DFT results

r2SCAN run on Ba9Sn5Br16 (Pmn21) finished: atomic volume = 34.1 Å^3/atom